Computed values

* Ni3RhAs8 (P2/m, monoclinic): DFT-r2SCAN average imaginary part of the interband relative permittivity (800–2500 nm) 26
* Ag2Au8Al (C2/m, monoclinic): DFT-r2SCAN ω_p 6.98 eV, Fermi velocity v_F (rms) 11.1 ×10⁵ m/s, interconnect figure of merit ρλ 11.7 ×10⁻¹⁶ Ω m², plasma frequency along the direction where it is lowest 6.38 eV, ħω_p (max) 7.34 eV, ρλ product along the best axis 10.7 ×10⁻¹⁶ Ω m²
* C16H17NO2 (P-1, triclinic): r2SCAN+rVV10 average Bader volume per C atom 9.0 Å^3, average Bader volume per H atom 6.3 Å^3, average Bader volume per O atom 17.8 Å^3, average Bader volume per N atom 11.3 Å^3
* Sr2Ag3Au (Cm): DFT-r2SCAN interband imaginary permittivity ε″ at 3 eV 5.4, interband imaginary permittivity ε″ at 5 eV 4.3
* ScRhIn (Cmcm): DFT-r2SCAN maximum ρλ over the transport axes 17.9 ×10⁻¹⁶ Ω m²
* MgAu14Sn (Amm2, orthorhombic): DFT-r2SCAN minimum Mg–Au interatomic distance 2.88 angstrom, shortest Au–Au bond length 2.89 angstrom, minimum Au–Sn interatomic distance 2.90 angstrom
* Y3Pd7Ge4 (C2/m): DFT-r2SCAN average volume per atom 17.7 Å^3/atom
* Sc4CSe3 (Cmmm, orthorhombic): DFT-r2SCAN formation energy -1.61 eV atom⁻¹
* NiMnTaO6 (P42nm): r2SCAN+U on-site magnetic moment m_Ni 1.17 μ_B, on-site magnetic moment m_Mn 2.65 μ_B
* TiNbCu2Ge4 (P4mm, tetragonal): DFT-r2SCAN σ_abs/V for a small spherical nanoparticle in water at λ = 400–700 nm 10 μm²/μm³, σ_abs/V for a small spherical nanoparticle in water at λ = 700–1350 nm 3.0 μm²/μm³
* IrZn6 (Cmmm, orthorhombic): DFT-r2SCAN average volume per atom 14.8 Å^3/atom
* Hf5Mn4Rh (P4/mmm, tetragonal): DFT-r2SCAN density of states at the Fermi level 0.71 per eV per atom
* MgSiF6 (R-3): DFT-r2SCAN in-plane (ab) hole effective mass 12 m₀, m_h* along c 7.9 m₀
* Cs2SeS4 (C2/m, monoclinic): r2SCAN+rVV10 principal EFG component V_zz at the S site 22.0 ×10²¹ V/m², EFG asymmetry (S) 0.81, modulus of the sulfur nuclear quadrupole coupling e²Qq/h 36.8 MHz, highest NQR transition frequency for S 20.3 MHz
* Ti4Ta2Mo (P-1, triclinic): DFT-r2SCAN N(E_F) with SOC 1.25 per eV per atom
* Li4AgAl (Immm, orthorhombic): DFT-r2SCAN ω_p 5.43 eV, Fermi velocity v_F (rms) 7.98 ×10⁵ m/s, interconnect figure of merit ρλ 14.2 ×10⁻¹⁶ Ω m², plasma frequency along the direction where it is lowest 4.02 eV, ħω_p (max) 6.60 eV, ρλ product along the best axis 10.3 ×10⁻¹⁶ Ω m²